Crystal & Symmetry & Case & Method & Calculated VBM–CBM gap [eV] \\
\hline
Sr2Sn2Bi & #65 & (110)-oriented surface, 8.7 Å film & HISS & 0.00 \\
Ca3Pd2 & #127 & (100)-oriented surface, 15.4 Å film & HSE06 & 0.00 \\
Ca2MoO5 & #5 & (100)-oriented surface, 12.9 Å film & r²SCAN & 2.89 \\
Ge3As2P & C2/m & sheet, 1 layer & rVV10 & 1.40 \\
Cu2GeS2Se & #44 & (010)-oriented surface, 16.8 Å film & HSE06 & 0.79 \\
Ba2PtGa & #160 & (11-20)-oriented surface, 4.5 Å film & HSE06 & 0.00 \\
Y2V2O7 & C2/m & - & HSE06 & 1.10 \\
IrNi3CuAl5 & #99 & (110)-oriented surface, 6.2 Å film & HSE06 & 0.00 \\